{"formula": "cesium gallium bromide (Cs4GaBr7)", "sg": "No. 5", "xc": "r²SCAN+rVV10 shifted to the HSE06 gap", "threshold energy for direct absorption of 1 per micrometer [eV]": 3.82, "calculated excess of the optical onset over the energy gap [eV]": 0.10, "threshold energy for direct absorption of 10 per micrometer [eV]": 5.71, "α_dir(589 nm) [per μm]": 0.00, "theoretical maximum power conversion efficiency of a 0.5 μm thick solar cell from direct absorption [%]": 0.3}
{"formula": "LaZrGa", "sg": "P4/nmm", "xc": "r²SCAN", "ρλ figure of merit along the worst transport axis [×10⁻¹⁶ Ω m²]": 33.8}
{"formula": "Mg3Pd2Zn", "sg": "P4/mmm", "xc": "r²SCAN", "formation energy per atom [eV atom⁻¹]": -0.52}
{"formula": "neptunium beryllium aluminum silicide (Np2Be4AlSi3)", "sg": "No. 115", "xc": "r²SCAN", "ε2^inter(3 eV)": 17, "ε2^inter(5 eV)": 12}
{"formula": "magnesium indium molybdenum fluoride (MgInMoF6)", "sg": "No. 163", "xc": "r²SCAN+U", "elastic shear modulus [GPa]": 12.6, "Young's modulus E [GPa]": 34.1, "Poisson ratio (ν)": 0.35, "ρ [g cm⁻³]": 3.81, "bulk modulus −V(∂P/∂V) [GPa]": 34.8, "universal anisotropy index A^U": 0.81}
{"formula": "francium iron vanadium fluoride (FrFeVF6)", "sg": "No. 74", "xc": "HSE", "calculated VBM–CBM gap [eV]": 2.36}
{"formula": "palladium copper arsenide (Pd4CuAs2)", "sg": "No. 123", "xc": "r²SCAN", "As 4p orbital occupancy per atom": 3.5, "EF-referenced center of mass of the occupied As 4p partial DOS [eV]": -4.76}
{"formula": "barium bismuth zinc oxide (Ba2BiZnO6)", "sg": "No. 225", "xc": "r²SCAN", "remark": "metallic, and in good metals electrons carry most of the heat", "ratio of bulk to shear moduli (K/G)": 2.58, "longitudinal sound velocity [km/s]": 4.71, "transverse speed of sound [km/s]": 2.38, "mean sound speed [km/s]": 2.67, "ΘD [K]": 327, "minimum lattice thermal conductivity [W/m·K]": 0.89}
{"formula": "bismuth iron gallium oxide (Bi2FeGaO6)", "sg": "No. 1", "xc": "r²SCAN+U", "C24 [GPa]": -20.1, "C25 [GPa]": -5.0, "C26 [GPa]": -14.9, "C34 [GPa]": -19.8, "C35 [GPa]": -13.0, "C36 [GPa]": 3.6}
{"formula": "HfNiIrAl intermetallic", "sg": "No. 216", "case": "193Ir Mössbauer spectroscopy", "xc": "r²SCAN", "Ir Mössbauer shift δ (w.r.t. Ir metal) [mm/s]": 1.34}
{"formula": "Sr2Rh12Sn7", "sg": "P-6", "xc": "r²SCAN", "Fermi-level DOS including spin-orbit effects [per eV per atom]": 0.61}
{"formula": "Cd3(TeO3)2Br2", "sg": "C2/m", "xc": "r²SCAN+rVV10", "m*_DOS (electrons) [mₑ]": 0.99, "conduction band effective density of states Nc at room temperature [cm^-3]": 2.5e+19, "E_CB2 − E_CB1 [eV]": 0.59, "valence-band hole effective mass [mₑ]": 1.4, "mdh* [mₑ]": 2.1, "valence band effective density of states Nv at room temperature [cm^-3]": 7.7e+19}
{"formula": "NiGa(BO3)2", "sg": "No. 2", "xc": "r²SCAN+U", "principal EFG component Vzz at the Ni site [×10²¹ V/m²]": -5.88, "Ni quadrupolar asymmetry parameter ηQ": 0.06, "Ni NQCC (absolute value) [MHz]": 23.0, "highest nuclear quadrupole resonance frequency of nickel [MHz]": 11.5, "principal EFG component Vzz at the Ga site [×10²¹ V/m²]": -6.34, "Ga quadrupolar asymmetry parameter ηQ": 0.25}
{"formula": "LaYGa2 intermetallic", "sg": "No. 38", "xc": "r²SCAN", "ρλ figure of merit along the worst transport axis [×10⁻¹⁶ Ω m²]": 31.3}
{"formula": "NaBa3SbO6", "sg": "No. 167", "xc": "r²SCAN", "band gap pressure coefficient [meV/GPa]": 71.1, "calculated band gap volume deformation potential [eV]": -6.43, "calculated change in the smallest direct energy gap per unit volumetric strain [eV]": -6.39, "bulk modulus −V(∂P/∂V) [GPa]": 90.4}
{"formula": "Zr9W4Ni", "sg": "P63/mmc", "xc": "r²SCAN", "g(EF) [per eV per atom]": 0.86}
{"formula": "strontium nickel fluoride (SrNiF5)", "sg": "No. 14", "xc": "r²SCAN+U", "VB1–VB2 splitting in the spin channel of the VBM [eV]": 0.00}
{"formula": "lead scandium telluride (PbSc2Te4)", "sg": "No. 63", "xc": "r²SCAN+rVV10", "calculated direct band gap [eV]": 0.85, "bandgap calculated with spin–orbit coupling (SOC) [eV]": 0.39}
{"formula": "tetrarooseveltite (bismuth(III) arsenate)", "xc": "r²SCAN", "effective mass of electrons [mₑ]": 0.60}
{"formula": "rubidium cadmium arsenide (Rb2Cd5As4)", "sg": "No. 63", "xc": "r²SCAN+rVV10", "NN Cd–As separation [angstrom]": 2.62, "NN Rb–As separation [angstrom]": 3.55}
{"formula": "RbSb2(C2O4)F5", "sg": "No. 19", "xc": "r²SCAN + SOC", "valence-band spin-splitting energy [meV]": 0.00, "conduction-band spin splitting [meV]": 0.00}
{"formula": "Ba4Ga2Te2S5", "sg": "No. 127", "xc": "r²SCAN+rVV10", "Ba 5p orbital occupancy per atom": 6.0, "occupied Ba 5p band centre relative to the VBM [eV]": -12.28, "Ga 4s orbital occupancy per atom": 1.0, "occupied Ga 4s band centre relative to the VBM [eV]": -7.03, "Ga 4p orbital occupancy per atom": 1.9, "Te 5s orbital occupancy per atom": 1.7}
{"formula": "Sr2PdPt intermetallic", "sg": "No. 11", "xc": "r²SCAN", "ε2^inter(0.5 eV)": 33, "ε2^inter(0.75 eV)": 27, "ε2^inter(1 eV)": 23, "ε2^inter(1.25 eV)": 22, "ε2^inter(1.5 eV)": 16, "ε2^inter(2 eV)": 12}
{"formula": "bismuth indium selenide (Bi3InSe6)", "sg": "No. 11", "xc": "r²SCAN+rVV10", "Se 4p orbital occupancy per atom": 4.5, "occupied Se 4p band centre relative to the VBM [eV]": -2.35}
{"formula": "MnFe6Ga intermetallic", "sg": "No. 187", "xc": "r²SCAN", "reflectivity for light of wavelength 450 nm [%]": 60, "reflectivity for light of wavelength 550 nm [%]": 61, "reflectivity for light of wavelength 633 nm [%]": 59, "reflectivity for light of wavelength 650 nm [%]": 58}
{"formula": "YCrAl5", "sg": "P4/mmm", "xc": "r²SCAN", "ρλ figure of merit along the worst transport axis [×10⁻¹⁶ Ω m²]": 16.9, "spin polarization P of the electric current [%]": -29}
{"formula": "Ba3Zn4In2 intermetallic", "sg": "No. 12", "xc": "r²SCAN", "real part of the relative permittivity at 633 nm": -6.4, "ε″(633 nm)": 13}
{"formula": "AgSb2Te3", "sg": "No. 71", "xc": "r²SCAN+rVV10", "elastic shear modulus [GPa]": 19.1, "Young's modulus E [GPa]": 51.4, "Poisson ratio (ν)": 0.34, "ρ [g cm⁻³]": 7.05, "bulk modulus −V(∂P/∂V) [GPa]": 55.0, "universal anisotropy index A^U": 2.7}
{"formula": "ScNiIrAl intermetallic", "sg": "No. 216", "xc": "r²SCAN", "magnetic moment per atom [Bohr magnetons per atom]": 0.06}
{"formula": "Cu2AuGeS4", "sg": "No. 121", "xc": "r²SCAN", "ρλ figure of merit along the worst transport axis [×10⁻¹⁶ Ω m²]": 27.5}
{"formula": "Ba2SrPd2 intermetallic", "sg": "No. 127", "xc": "r²SCAN", "C11 [GPa]": 44.7, "C12 [GPa]": 21.5, "C13 [GPa]": 22.8, "C33 [GPa]": 45.3, "C44 [GPa]": 19.4, "C66 [GPa]": 17.0}
{"formula": "SrPtAgGa2 intermetallic", "sg": "No. 129", "xc": "r²SCAN", "g(EF) [per eV per atom]": 0.48}